DFT results

When hexagonal Hf₄AlPC₂ (P-6m2, #187) is calculated with r2SCAN meta-GGA (remark: without LO-TO splitting), the highest Γ-point phonon frequency is 553 1/cm. We ran r2SCAN+rVV10 on MoO3-II (P21/m) (+4.5% biaxial strain in the (001) plane, other dimensions held) (remark: without LO-TO splitting) and found that its highest Γ-point phonon frequency is 1038 1/cm. In the lab, unstrained MoO3 (α, orthorhombic, Pnma) shows a highest zone-centre phonon of 995 cm⁻¹ (powder, Raman-active modes only, Raman scattering). When tetragonal ordered MgSe₀.₅Te₀.₅ (I-42d, #122) (biaxially strained by -1.5% in the (100) plane) is calculated with r2SCAN meta-GGA (remark: without LO-TO splitting), the highest Γ-point phonon frequency is 307 1/cm. When Ca2H3Br (P-3m1) is calculated with PET-OMat-S (machine-learned potential) (remark: without LO-TO splitting), the highest Γ-point phonon frequency is 1041 1/cm.